Within PBEsol, a slab cut parallel to the (0001) plane of VCo3 (about 14 Å thick, with Ru for the outermost Co) is found to have a calculated band gap of 0.0 eV.